Computed values

compound, symmetry, system, functional, remark, result
CaNiGe2, Cmcm, "r2SCAN structure, axes c < a < b", r²SCAN+SOC + Boltzmann transport with a constant mean free path, the same calculation in r2SCAN missed its lab check, Hall carrier concentration nH at 295 K (from the magnitude of the mean RH) 4.88 ×10²² cm⁻³; Hall mobility per nanometre of carrier mean free path (T = 295 K) 0.936 cm2/V·s
alpha-AuSe, C2/m, "r2SCAN structure, axes b < c < a", HSE06 + Boltzmann transport with a constant mean free path, "the same calculation in r2SCAN missed its lab check; without dispersion, so weakly bound layers or chains may lie too far apart; its Fermi surface is small, so slight doping could change this greatly; so anisotropic that a polycrystal's value can lie far from the mean; numerically unsure, as it hardly conducts in one direction", Hall carrier concentration nH at 295 K (from the magnitude of the mean RH) 0.193 ×10²² cm⁻³
CaPtGe2, Immm, "r2SCAN structure, axes a < b < c", PBEsol + Boltzmann transport with a constant mean free path, the same calculation in r2SCAN missed its lab check; so anisotropic that a polycrystal's value can lie far from the mean, Hall carrier concentration nH at 295 K (from the magnitude of the mean RH) 9.21 ×10²² cm⁻³; Hall mobility per nanometre of carrier mean free path (T = 295 K) 0.299 cm2/V·s
La₃Sn₅, Cmcm, "r2SCAN structure, axes b < a < c", HSE06 + Boltzmann transport with a constant mean free path, the same calculation in r2SCAN missed its lab check, Hall carrier concentration nH at 295 K (from the magnitude of the mean RH) 0.838 ×10²² cm⁻³; Hall mobility per nanometre of carrier mean free path (T = 295 K) 2.68 cm2/V·s
KCu4S3, P4/mmm, r2SCAN structure, PBEsol + Boltzmann transport with a constant mean free path, the same calculation in r2SCAN missed its lab check; so anisotropic that a polycrystal's value can lie far from the mean, Hall carrier concentration nH at 295 K (from the magnitude of the mean RH) 0.602 ×10²² cm⁻³; Hall mobility per nanometre of carrier mean free path (T = 295 K) 3.51 cm2/V·s
LaIrIn₅, P4/mmm, r2SCAN structure, LAK + Boltzmann transport with a constant mean free path, the same calculation in r2SCAN missed its lab check, Hall carrier concentration nH at 295 K (from the magnitude of the mean RH) 5.30 ×10²² cm⁻³; Hall mobility per nanometre of carrier mean free path (T = 295 K) 0.622 cm2/V·s
Li₇Pb₂, P-3m1, r2SCAN structure, r²SCAN+SOC + Boltzmann transport with a constant mean free path, the same calculation in r2SCAN missed its lab check; so anisotropic that a polycrystal's value can lie far from the mean, Hall carrier concentration nH at 295 K (from the magnitude of the mean RH) 0.689 ×10²² cm⁻³; Hall mobility per nanometre of carrier mean free path (T = 295 K) 3.12 cm2/V·s
HfNi2Si2, I4/mmm, r2SCAN structure, LAK + Boltzmann transport with a constant mean free path, the same calculation in r2SCAN missed its lab check, Hall carrier concentration nH at 295 K (from the magnitude of the mean RH) 8.33 ×10²² cm⁻³; Hall mobility per nanometre of carrier mean free path (T = 295 K) 0.760 cm2/V·s
Sc3Cu4Ge4, Immm, "r2SCAN structure, axes a < b < c", r²SCAN + Boltzmann transport with a constant mean free path, this method missed its lab check; so anisotropic that a polycrystal's value can lie far from the mean, Hall carrier concentration nH at 295 K (from the magnitude of the mean RH) 0.755 ×10²² cm⁻³; Hall mobility per nanometre of carrier mean free path (T = 295 K) 2.79 cm2/V·s
LaNiZn, P-62m, r2SCAN structure, r²SCAN + Boltzmann transport with a constant mean free path, "this method missed its lab check; the bands' parts of the mean Hall coefficient nearly cancel, so unequal scattering could change even its sign", Hall carrier concentration nH at 295 K (from the magnitude of the mean RH) 19.8 ×10²² cm⁻³; Hall mobility per nanometre of carrier mean free path (T = 295 K) 0.211 cm2/V·s
Pt5HgP, P4/mmm, r2SCAN structure, PBEsol + Boltzmann transport with a constant mean free path, the same calculation in r2SCAN missed its lab check, Hall carrier concentration nH at 295 K (from the magnitude of the mean RH) 1.55 ×10²² cm⁻³; Hall mobility per nanometre of carrier mean free path (T = 295 K) 2.66 cm2/V·s
LiRhAl2, Fm-3m, r2SCAN structure, PBEsol + Boltzmann transport with a constant mean free path, the same calculation in r2SCAN missed its lab check, Hall carrier concentration nH at 295 K (from the magnitude of the mean RH) 10.8 ×10²² cm⁻³; Hall mobility per nanometre of carrier mean free path (T = 295 K) 0.690 cm2/V·s
Sc4NCl6, Pbam, "r2SCAN structure, axes c < a < b", LAK + Boltzmann transport with a constant mean free path, "the same calculation in r2SCAN missed its lab check; so anisotropic that a polycrystal's value can lie far from the mean; numerically unsure, as it hardly conducts in one direction", Hall carrier concentration nH at 295 K (from the magnitude of the mean RH) 0.188 ×10²² cm⁻³
S-Al₂CuMg, -, "r2SCAN structure, axes a < c < b", HSE06 + Boltzmann transport with a constant mean free path, the same calculation in r2SCAN missed its lab check, Hall carrier concentration nH at 295 K (from the magnitude of the mean RH) 2.15 ×10²² cm⁻³; Hall mobility per nanometre of carrier mean free path (T = 295 K) 2.38 cm2/V·s
Nb₂CS MAX phase, -, r2SCAN structure, r²SCAN + Boltzmann transport with a constant mean free path, "this method missed its lab check; the bands' parts of the mean Hall coefficient nearly cancel, so unequal scattering could change even its sign; so anisotropic that a polycrystal's value can lie far from the mean", Hall carrier concentration nH at 295 K (from the magnitude of the mean RH) 13.9 ×10²² cm⁻³; Hall mobility per nanometre of carrier mean free path (T = 295 K) 0.382 cm2/V·s
beta-WB, -, "r2SCAN structure, axes c < a < b", r²SCAN+SOC + Boltzmann transport with a constant mean free path, the same calculation in r2SCAN missed its lab check, Hall carrier concentration nH at 295 K (from the magnitude of the mean RH) 7.88 ×10²² cm⁻³; Hall mobility per nanometre of carrier mean free path (T = 295 K) 1.08 cm2/V·s
OsAl, Pm-3m, r2SCAN structure, PBEsol + Boltzmann transport with a constant mean free path, the same calculation in r2SCAN missed its lab check, Hall carrier concentration nH at 295 K (from the magnitude of the mean RH) 4.80 ×10²² cm⁻³; Hall mobility per nanometre of carrier mean free path (T = 295 K) 2.35 cm2/V·s
Nb₃AsTe₃, P6₃/m, r2SCAN structure, r²SCAN+SOC + Boltzmann transport with a constant mean free path, the same calculation in r2SCAN missed its lab check; so anisotropic that a polycrystal's value can lie far from the mean, Hall carrier concentration nH at 295 K (from the magnitude of the mean RH) 0.273 ×10²² cm⁻³; Hall mobility per nanometre of carrier mean free path (T = 295 K) 4.12 cm2/V·s
LiPdH, P4/mmm, r2SCAN structure, LAK + Boltzmann transport with a constant mean free path, the same calculation in r2SCAN missed its lab check, Hall carrier concentration nH at 295 K (from the magnitude of the mean RH) 7.14 ×10²² cm⁻³; Hall mobility per nanometre of carrier mean free path (T = 295 K) 0.601 cm2/V·s
BaPd2Sb2, P4/nmm, r2SCAN structure, r²SCAN + Boltzmann transport with a constant mean free path, "this method missed its lab check; the bands' parts of the mean Hall coefficient nearly cancel, so unequal scattering could change even its sign; so anisotropic that a polycrystal's value can lie far from the mean", Hall carrier concentration nH at 295 K (from the magnitude of the mean RH) 6.73 ×10²² cm⁻³; Hall mobility per nanometre of carrier mean free path (T = 295 K) 0.527 cm2/V·s
AuCu3-type YIn3, Pm-3m, r2SCAN structure, r²SCAN + Boltzmann transport with a constant mean free path, this method missed its lab check, Hall carrier concentration nH at 295 K (from the magnitude of the mean RH) 6.41 ×10²² cm⁻³; Hall mobility per nanometre of carrier mean free path (T = 295 K) 0.865 cm2/V·s
L12 TaIr3, Pm-3m, r2SCAN structure, r²SCAN + Boltzmann transport with a constant mean free path, "this method missed its lab check; the bands' parts of the mean Hall coefficient nearly cancel, so unequal scattering could change even its sign", Hall carrier concentration nH at 295 K (from the magnitude of the mean RH) 18.4 ×10²² cm⁻³; Hall mobility per nanometre of carrier mean free path (T = 295 K) 0.246 cm2/V·s
Li₄Ba₃Sb₄, Immm, "r2SCAN structure, axes a < b < c", r²SCAN + Boltzmann transport with a constant mean free path, "this method missed its lab check; without dispersion, so weakly bound layers or chains may lie too far apart; its Fermi surface is small, so slight doping could change this greatly; it has a gap, or nearly one, in some functional, so may be no metal; so anisotropic that a polycrystal's value can lie far from the mean; numerically unsure, as it hardly conducts in one direction", Hall carrier concentration nH at 295 K (from the magnitude of the mean RH) 0.0115 ×10²² cm⁻³
LaIr₂Ge₂, P4/nmm, r2SCAN structure, r²SCAN + Boltzmann transport with a constant mean free path, this method missed its lab check; so anisotropic that a polycrystal's value can lie far from the mean, Hall carrier concentration nH at 295 K (from the magnitude of the mean RH) 1.83 ×10²² cm⁻³; Hall mobility per nanometre of carrier mean free path (T = 295 K) 2.13 cm2/V·s
fluorite-type NbH₂, -, r2SCAN structure, r²SCAN+SOC + Boltzmann transport with a constant mean free path, the same calculation in r2SCAN missed its lab check, Hall carrier concentration nH at 295 K (from the magnitude of the mean RH) 4.63 ×10²² cm⁻³; Hall mobility per nanometre of carrier mean free path (T = 295 K) 1.64 cm2/V·s
ZrCu₂Zn, Fm-3m, r2SCAN structure, HSE06 + Boltzmann transport with a constant mean free path, the same calculation in r2SCAN missed its lab check, Hall carrier concentration nH at 295 K (from the magnitude of the mean RH) 1.64 ×10²² cm⁻³; Hall mobility per nanometre of carrier mean free path (T = 295 K) 2.29 cm2/V·s
NbRh, P2/m, "r2SCAN structure, axes b < a < c", r²SCAN + Boltzmann transport with a constant mean free path, this method missed its lab check; the lattice has imaginary phonons at 295 K in one or more functionals, Hall carrier concentration nH at 295 K (from the magnitude of the mean RH) 11.0 ×10²² cm⁻³; Hall mobility per nanometre of carrier mean free path (T = 295 K) 0.730 cm2/V·s
RhGe, Pnma, "r2SCAN structure, axes b < a < c", PBEsol + Boltzmann transport with a constant mean free path, the same calculation in r2SCAN missed its lab check; so anisotropic that a polycrystal's value can lie far from the mean, Hall carrier concentration nH at 295 K (from the magnitude of the mean RH) 2.55 ×10²² cm⁻³; Hall mobility per nanometre of carrier mean free path (T = 295 K) 1.74 cm2/V·s
LaAg₂, Imma, "r2SCAN structure, axes a < b < c", PBEsol + Boltzmann transport with a constant mean free path, the same calculation in r2SCAN missed its lab check, Hall carrier concentration nH at 295 K (from the magnitude of the mean RH) 6.75 ×10²² cm⁻³; Hall mobility per nanometre of carrier mean free path (T = 295 K) 0.615 cm2/V·s
heazlewoodite (Ni₃S₂), -, r2SCAN structure, LAK + Boltzmann transport with a constant mean free path, the same calculation in r2SCAN missed its lab check, Hall carrier concentration nH at 295 K (from the magnitude of the mean RH) 5.96 ×10²² cm⁻³; Hall mobility per nanometre of carrier mean free path (T = 295 K) 0.604 cm2/V·s
ScNiGe, Pnma, "r2SCAN structure, axes b < a < c", HSE06 + Boltzmann transport with a constant mean free path, the same calculation in r2SCAN missed its lab check; so anisotropic that a polycrystal's value can lie far from the mean, Hall carrier concentration nH at 295 K (from the magnitude of the mean RH) 2.33 ×10²² cm⁻³; Hall mobility per nanometre of carrier mean free path (T = 295 K) 1.62 cm2/V·s
LaTe₂, Pma2, "r2SCAN structure, axes b < a < c", r²SCAN+SOC + Boltzmann transport with a constant mean free path, "the same calculation in r2SCAN missed its lab check; without dispersion, so weakly bound layers or chains may lie too far apart; its Fermi surface is small, so slight doping could change this greatly; so anisotropic that a polycrystal's value can lie far from the mean", Hall carrier concentration nH at 295 K (from the magnitude of the mean RH) 0.0200 ×10²² cm⁻³; Hall mobility per nanometre of carrier mean free path (T = 295 K) 7.23 cm2/V·s